{"formula": "Hf2RuPdAs2", "sg": "#122", "xc": "DFT-PBEsol", "ΔH_f [eV per atom]": -0.8}
{"formula": "Sc4Bi3S", "sg": "#65", "xc": "DFT (LDA)", "remark": "doubtful: it includes the strain energy of another functional's geometry", "ΔH_f [eV per atom]": -1.0}